| compound | system | functional | remark | A$_{iso}$(27Al) of the atom with the highest spin population, q = +1 [MHz] |
|---|---|---|---|---|
| oxygen vacancy near the interface between Al$_{2}$O$_{3}$ and As-terminated GaAs(001) | 4.7 Å deep in a-Al$_{2}$O$_{3}$ from interface 1 (top As-terminated (001) surface of GaAs), 2-fold Al-coordinated site | hybrid DFT (HSE06) | one site in one model; this method missed its lab check | 1444.2 |
| an O vacancy near the interface of amorphous Al2O3 on SnO(001) | 4.9 Å into the amorphous Al2O3 from interface 2, at a site bonded to 3 Al | HSE06+D3(BJ) | one site in one model; this method missed its lab check | 604.2 |